ThNi2Ge2 (I4/mmm): calculated and measured properties

Lattice constant a. Calculations give 4.163 Å with r2SCAN meta-GGA. In the lab it is 4.161 Å (ThCr2Si2 type).

Lattice constant c. Calculations give 9.669 Å with r2SCAN meta-GGA. Experiment gives 9.677 Å (ThCr2Si2 type).